| formula | space group | functional | result |
|---|---|---|---|
| MnHf5N6 | C2/m | r2SCAN | DOS at the Fermi level (SOC included) 0.26 per eV per atom; spin-orbit-corrected cohesive energy E_coh 6.88 eV/atom |
| C₁₄H₁₅NO₇ | P2₁ | r²SCAN+rVV10 | energy above the convex hull 275 meV per atom; E_coh 4.89 eV/atom; crystallographic density D_x 1.63 g/cm^3 |
| Au₈GaMg₂ | Immm | r2SCAN | DOS at the Fermi level (SOC included) 0.26 per eV per atom |
| AgBrOPb | P4/nmm | r2SCAN | r2SCAN band gap without spin-orbit coupling 0.69 eV |
| Al₆CoPd₃ | P3m1 | r2SCAN | NN Co–Al separation 2.39 Å; NN Pd–Al separation 2.50 Å |
| Zr2Se | P4/nmm | r2SCAN | lightness in the CIE L*a*b* color space 75; a* -1; CIELAB b* (+ yellow, − blue) 4; chroma C* 4 |
| CsO₆TaU | Imma | r2SCAN | energy above the convex hull 0.0 meV per atom; E_coh 6.55 eV/atom; crystallographic density D_x 6.83 g/cm^3; SOC-corrected formation energy -3.122 eV/atom |
| Bi₃Pd₁₂Te | P4/mmm | r2SCAN | DOS at E_F 0.75 per eV per atom |
| ordered Sr₁.₅Ca₀.₅Sb | Immm | r²SCAN+rVV10 | Im ε_inter at ħω = 0.5 eV 3.8; Im ε_inter at ħω = 0.75 eV 3.2; Im ε_inter at ħω = 1 eV 3.2; Im ε_inter at ħω = 1.25 eV 4.1; Im ε_inter at ħω = 1.5 eV 4.8; Im ε_inter at ħω = 2 eV 3.5 |
| C₂₄H₁₀Br₂F₈N₄ | P1̄ | r²SCAN+rVV10 shifted to the HSE06 gap | refractive index at 589 nm at 36° to the c axis 1.50; RI at 589 nm (vibration direction 40° from a) 1.93; refractive index at 589 nm in a direction 49° from the b axis 2.78 |
| Cu₂NiPd | P4/mmm | r2SCAN | lightness in the CIE L*a*b* color space 84; a* 0.00; CIELAB b* (+ yellow, − blue) 5; chroma C* 5 |
| F₈Na₂PuSr | I4̄m2 | r²SCAN shifted to the HSE06 gap | ordinary refractive index at 589 nm 1.50; n_c(589 nm) 1.51 |
| La8As3TeSe4 | R-3m | r²SCAN+rVV10 | mean atomic volume 29.3 Å³/atom |
| La2NiSi | R3m | r2SCAN | Im ε_inter at ħω = 0.5 eV 51; Im ε_inter at ħω = 0.75 eV 27; Im ε_inter at ħω = 1 eV 25; Im ε_inter at ħω = 1.25 eV 20; Im ε_inter at ħω = 1.5 eV 18; Im ε_inter at ħω = 2 eV 16 |
| Sr3Cu2Al9 | Immm | r2SCAN | hyperbolic bandwidth 0.00 eV; average interband dielectric loss factor ε″ over the 800–2500 nm band 37 |
| Cu₅HfPd₆ | Cmmm | r2SCAN | formation energy -0.35 eV/atom |
| Pd3Ag4Au2 | C2/m | r2SCAN | avg. Bader charge (Pd) -0.08 e; avg. Bader charge (Ag) 0.16 e; avg. Bader charge (Au) -0.20 e |
| Ge₂NSc₂V₂ | I4/mmm | r2SCAN | magnetic moment per atom 0.00 Bohr magnetons per atom |
| CrI₆RbV | P312 | r²SCAN+U+rVV10 | electron effective mass 6.90 m0 |
| Eu₄I₃P₂ | P3̄m1 | r²SCAN+rVV10 | Eu 5d contribution to N(E_F) in states per eV per Eu atom 0.12; Eu 4f contribution to N(E_F) in states per eV per Eu atom 2.67; P 3p contribution to N(E_F) in states per eV per P atom 0.21; I 5p contribution to N(E_F) in states per eV per I atom 0.065 |
| K3Be2PaO6 | P-3m1 | r²SCAN shifted to the HSE06 gap | refractive index n (λ → ∞) 1.70; optical dielectric constant 2.90; optical constant n at 589 nm 1.73; double refraction at long wavelengths 0.010; birefringence value (Δn) at λ = 589 nm 0.010; Abbe value 38 |
| BaCsLiO₇P₂ | P2₁/c | r²SCAN + SOC | spin-orbit-induced spin splitting in the valence band 0.00 meV; spin-splitting parameter α of the valence band 0.00 eV Å; conduction-electron spin splitting 0.00 meV; linear spin-splitting coefficient of the conduction band 0.00 eV Å |
| Au₃Sr₇ | P6₃mc | r2SCAN | DOS at E_F 0.70 per eV per atom |
| BaBr₆NaY | P3̄1c | r²SCAN+rVV10 | mean atomic volume 35.4 Å³/atom |